Simulation summary

compound, system, theory, remark, CBM depth below vacuum [eV]
diantimony trisulfide, "two-dimensional structure, +1.6% uniaxial strain along the shortest lattice vector", PBE+D4, -, 5.09
ordered In0.5Ga0.5Se, two-dimensional structure, PBE0@PBE, doubtful, 3.75
GeSe, "sheet, -1.5% biaxial strain in its plane", DFT (PBEsol), -, 3.43
GeBi2Te4, "sheet, +1% uniaxial strain along a shortest lattice vector", DFT (PBEsol), -, 4.28